Calculated properties

Compound  Case  Method  Remark  Result
a-In–Ga–Zn–O with cation ratio In:Ga:Zn = 3:1:1  O atom (bonded to 2 In and 1 Zn; 2.82 Å from the defect) at an O vacancy (charge +2; the missing O was bonded to 3 In; nearest metals In at 2.2 Å, In at 2.5 Å, In at 3.1 Å, Ga at 3.5 Å and In at 3.5 Å)  r²SCAN  such values missed their lab check; a learned potential made the glass  electric quadrupole coupling constant C_Q of the O-17 nucleus -5.80 MHz; asymmetry parameter η of the electric field gradient tensor 0.60
amorphous In-Zn oxide (In:Zn = 2:1)  O atom (bonded to 3 In; to 4 In without the defect; 2.00 Å from the defect) at an O vacancy (charge +2; the missing O was bonded to 3 In; nearest metals In at 2.0 Å, In at 2.0 Å, In at 2.2 Å, In at 3.4 Å and In at 3.4 Å)  LAK on r2SCAN geometries  such values missed their lab check; a learned potential made the glass  electric quadrupole coupling constant C_Q of the O-17 nucleus 4.07 MHz
amorphous-phase Ga2O3  O atom (bonded to 3 Ga; 3.63 Å from the defect) (the higher in coupling of 2 such) at an O vacancy (charge +2; the missing O was bonded to 3 Ga; nearest metals Ga at 1.7 Å, Ga at 2.1 Å, Ga at 2.8 Å, Ga at 3.1 Å and Ga at 3.6 Å)  LAK on r2SCAN geometries  such values missed their lab check; a learned potential made the glass; includes a lasting rearrangement of the glass  electric quadrupole coupling constant C_Q of the O-17 nucleus 5.99 MHz
low-density non-crystalline InGaZnO4 (mass density 4.75 g/cm³)  O atom (bonded to 2 In and 2 Zn; 2.73 Å from the defect) at an O vacancy holding two H (charge 0; as two H on metals; the missing O was bonded to 1 In and 3 Zn; nearest metals Zn at 1.8 Å, In at 1.9 Å, Zn at 2.0 Å, Zn at 3.2 Å and Zn at 3.2 Å)  HSE06 on r2SCAN geometries  such values missed their lab check; a learned potential made the glass; includes a lasting rearrangement of the glass  electric quadrupole coupling constant C_Q of the O-17 nucleus -2.05 MHz
amorphous In-Ga-Zn oxide (In:Ga:Zn = 1:3:2)  O atom (bonded to 1 In and 2 Ga; 2.81 Å from the defect) at an O vacancy holding two H (charge +2; as one H on metal and a hydroxyl; the missing O was bonded to 2 Ga and 2 Zn; nearest metals Zn at 1.5 Å, Ga at 1.9 Å, Zn at 2.2 Å, Ga at 2.3 Å and Ga at 3.3 Å)  HSE06 on r2SCAN geometries  such values missed their lab check; a learned potential made the glass  electric quadrupole coupling constant C_Q of the O-17 nucleus 5.14 MHz
amorphous gallium zinc oxide with an atomic Ga:Zn ratio of 1:5  O atom (bonded to 1 Ga and 3 Zn; 2.11 Å from the defect) at interstitial H (charge -1; as a hydroxyl; nearest metals Zn at 2.3 Å, Zn at 2.3 Å, Zn at 2.4 Å, Zn at 2.4 Å and Zn at 2.5 Å)  LAK on r2SCAN geometries  such values missed their lab check; a learned potential made the glass; it may ionize in a larger cell; metals trap two of the electrons, and in HSE06 such forms are almost never as stable as charge +1; includes a lasting rearrangement of the glass; the sign means little, as η is near 1  electric quadrupole coupling constant C_Q of the O-17 nucleus -2.58 MHz
a-In–Ga–Zn–O with cation ratio In:Ga:Zn = 1:1:2  O atom (bonded to 1 In and 3 Zn at 2.01 to 2.13 Å), quenched structure 7, no defects  HSE06 on r2SCAN geometries  such values missed their lab check; a learned potential made the glass  electric quadrupole coupling constant C_Q of the O-17 nucleus -1.98 MHz
a-In–Ga–Zn–O with cation ratio In:Ga:Zn = 2:1:3  O atom (bonded to 2 In and 2 Zn; 3.87 Å from the defect) at interstitial H (charge -1; as H on metal; nearest metals In at 1.9 Å, In at 2.5 Å, In at 2.5 Å, Zn at 2.5 Å and Ga at 2.7 Å)  LAK on r2SCAN geometries  such values missed their lab check; a learned potential made the glass; usually not the lowest form at this charge  electric quadrupole coupling constant C_Q of the O-17 nucleus -2.93 MHz
amorphous-phase In2O3  O atom (of a hydroxyl; neighbours In at 2.16 Å (which has 6 O), In at 2.19 Å (5 O), In at 2.63 Å (6 O); H at 0.978 Å; 0.98 Å from the defect) at two interstitial H from a split H2 (charge 0; as one H on metal and a hydroxyl; the metals nearest to either H are In at 1.9 Å, In at 2.1 Å, In at 2.6 Å, In at 2.6 Å and In at 3.1 Å)  HSE06 on r2SCAN geometries  such values missed their lab check; a learned potential made the glass; includes a lasting rearrangement of the glass; the sign means little, as η is near 1  electric quadrupole coupling constant C_Q of the O-17 nucleus -5.24 MHz; asymmetry parameter η of the electric field gradient tensor 0.98
a-In–Ga–Zn–O with cation ratio In:Ga:Zn = 2:1:1  O atom (bonded to 3 In and 1 Ga; 2.56 Å from the defect) at an O vacancy (charge +2; the missing O was bonded to 3 In and 1 Ga; nearest metals In at 2.2 Å, In at 2.3 Å, Ga at 2.4 Å, In at 2.5 Å and In at 3.3 Å)  HSE06 on r2SCAN geometries  such values missed their lab check; a learned potential made the glass  electric quadrupole coupling constant C_Q of the O-17 nucleus 3.42 MHz
amorphous indium zinc oxide with an atomic In:Zn ratio of 1:3  O atom (bonded to 1 In and 3 Zn; 3.64 Å from the defect) at an O vacancy (charge +2; the missing O was bonded to 1 In and 3 Zn; nearest metals Zn at 2.1 Å, Zn at 2.1 Å, In at 2.5 Å, Zn at 2.8 Å and In at 3.3 Å)  LAK on r2SCAN geometries  such values missed their lab check; a learned potential made the glass  electric quadrupole coupling constant C_Q of the O-17 nucleus -2.57 MHz
amorphous In-Ga-Zn oxide (In:Ga:Zn = 10:1:1)  O atom (of a hydroxyl; neighbours In at 2.19 Å (which has 6 O), In at 2.20 Å (4 O); H at 0.992 Å; 0.99 Å from the defect) at interstitial H (charge -1; as a hydroxyl; nearest metals In at 2.7 Å, In at 2.8 Å, In at 2.8 Å, In at 3.0 Å and In at 3.0 Å)  r²SCAN  such values missed their lab check; a learned potential made the glass; metals trap two of the electrons, and in HSE06 such forms are almost never as stable as charge +1; includes a lasting rearrangement of the glass; the sign means little, as η is near 1  electric quadrupole coupling constant C_Q of the O-17 nucleus 5.01 MHz; asymmetry parameter η of the electric field gradient tensor 0.93
amorphous indium gallium oxide with an atomic In:Ga ratio of 1:1  O atom (bonded to 3 In and 1 Ga; 3.21 Å from the defect) at an O vacancy holding one H (charge +1; as H on metal; the missing O was bonded to 2 In and 2 Ga; nearest metals Ga at 1.6 Å, In at 2.2 Å, In at 2.3 Å, Ga at 2.6 Å and Ga at 3.6 Å)  r²SCAN  such values missed their lab check; a learned potential made the glass  electric quadrupole coupling constant C_Q of the O-17 nucleus -2.90 MHz; asymmetry parameter η of the electric field gradient tensor 0.37
amorphous indium zinc oxide with an atomic In:Zn ratio of 1:2  O atom (bonded to 2 In and 2 Zn; to 2 In and 1 Zn without the defect; 3.63 Å from the defect) at an O vacancy with one H 4.2 Å away (charge -1; as H on metal; the missing O was bonded to 2 In and 2 Zn; the metals nearest to the vacant site are In at 1.6 Å, Zn at 2.0 Å, Zn at 2.5 Å, In at 3.1 Å and Zn at 3.3 Å)  LAK on r2SCAN geometries  such values missed their lab check; a learned potential made the glass; it may ionize in a larger cell; metals trap two of the electrons, and in HSE06 such forms are almost never as stable as charge +1  electric quadrupole coupling constant C_Q of the O-17 nucleus -2.75 MHz
a-In–Ga–Zn–O with cation ratio In:Ga:Zn = 2:1:2  O atom (bonded to 3 In and 1 Ga at 1.85 to 2.44 Å), quenched structure 7, no defects  r²SCAN  such values missed their lab check; a learned potential made the glass  electric quadrupole coupling constant C_Q of the O-17 nucleus 3.76 MHz; asymmetry parameter η of the electric field gradient tensor 0.10
a-In–Ga–Zn–O with cation ratio In:Ga:Zn = 1:4:1  O atom (bonded to 1 In and 2 Ga at 1.83 to 2.20 Å), quenched structure 3, no defects  HSE06 on r2SCAN geometries  such values missed their lab check; a learned potential made the glass  electric quadrupole coupling constant C_Q of the O-17 nucleus 6.07 MHz
amorphous indium gallium oxide with an atomic In:Ga ratio of 1:5  O atom (bonded to 1 In and 2 Ga at 1.87 to 2.16 Å) (the lower in coupling of 2 such), quenched structure 7, no defects  r²SCAN  such values missed their lab check; a learned potential made the glass  electric quadrupole coupling constant C_Q of the O-17 nucleus -5.42 MHz; asymmetry parameter η of the electric field gradient tensor 0.86
a-In–Ga–Zn–O with cation ratio In:Ga:Zn = 2:3:1  O atom (bonded to 1 In, 1 Ga and 1 Zn; 3.55 Å from the defect) at interstitial H (charge -1; as H on metal; nearest metals Zn at 1.7 Å, Zn at 2.0 Å, In at 2.4 Å, In at 2.8 Å and Ga at 3.6 Å)  LAK on r2SCAN geometries  such values missed their lab check; a learned potential made the glass; usually not the lowest form at this charge; includes a lasting rearrangement of the glass  electric quadrupole coupling constant C_Q of the O-17 nucleus 4.29 MHz
a-In–Ga–Zn–O with cation ratio In:Ga:Zn = 3:1:2  O atom (bonded to 1 In and 3 Zn; 2.67 Å from the defect) at an O vacancy (charge +2; the missing O was bonded to 2 In and 1 Zn; nearest metals Zn at 2.2 Å, In at 2.3 Å, In at 2.4 Å, Zn at 2.7 Å and In at 3.0 Å)  r²SCAN  such values missed their lab check; a learned potential made the glass; includes a lasting rearrangement of the glass  electric quadrupole coupling constant C_Q of the O-17 nucleus 2.42 MHz; asymmetry parameter η of the electric field gradient tensor 0.45
amorphous gallium zinc oxide with an atomic Ga:Zn ratio of 5:1  O atom (bonded to 3 Ga; 3.07 Å from the defect) at an O vacancy (charge +2; the missing O was bonded to 2 Ga and 1 Zn; nearest metals Ga at 1.6 Å, Ga at 2.4 Å, Zn at 2.8 Å, Ga at 3.4 Å and Ga at 3.6 Å)  HSE06 on r2SCAN geometries  such values missed their lab check; a learned potential made the glass  electric quadrupole coupling constant C_Q of the O-17 nucleus 4.63 MHz
amorphous In-Ga-Zn oxide (In:Ga:Zn = 3:2:1)  O atom (bonded to 2 In and 1 Ga; 3.55 Å from the defect) at an O vacancy (charge +2; the missing O was bonded to 2 In, 1 Ga and 1 Zn; nearest metals In at 2.4 Å, In at 2.5 Å, Ga at 2.6 Å, Zn at 2.9 Å and Zn at 3.0 Å)  HSE06 on r2SCAN geometries  such values missed their lab check; a learned potential made the glass  electric quadrupole coupling constant C_Q of the O-17 nucleus 4.19 MHz
amorphous gallium zinc oxide with an atomic Ga:Zn ratio of 2:1  O atom (bonded to 2 Ga and 1 Zn; 3.64 Å from the defect) (the lower in coupling of 2 such) at interstitial H (charge -1; as H on metal; nearest metals Zn at 1.6 Å, Ga at 1.9 Å, Ga at 2.9 Å, Ga at 2.9 Å and Ga at 3.0 Å)  r²SCAN  such values missed their lab check; a learned potential made the glass; usually not the lowest form at this charge  electric quadrupole coupling constant C_Q of the O-17 nucleus 3.88 MHz; asymmetry parameter η of the electric field gradient tensor 0.33
amorphous indium gallium oxide with an atomic In:Ga ratio of 2:1  O atom (bonded to 1 In and 2 Ga at 1.80 to 2.16 Å), quenched structure 5, no defects  r²SCAN  such values missed their lab check; a learned potential made the glass  electric quadrupole coupling constant C_Q of the O-17 nucleus 5.27 MHz; asymmetry parameter η of the electric field gradient tensor 0.59
a-In–Ga–Zn–O with cation ratio In:Ga:Zn = 4:1:1  O atom (bonded to 2 In and 1 Ga; 3.15 Å from the defect) at an O vacancy (charge 0; the missing O was bonded to 2 In, 1 Ga and 1 Zn; nearest metals Zn at 1.7 Å, Ga at 2.0 Å, In at 2.4 Å, In at 2.6 Å and Ga at 3.2 Å)  r²SCAN  such values missed their lab check; a learned potential made the glass  electric quadrupole coupling constant C_Q of the O-17 nucleus 5.44 MHz; asymmetry parameter η of the electric field gradient tensor 0.29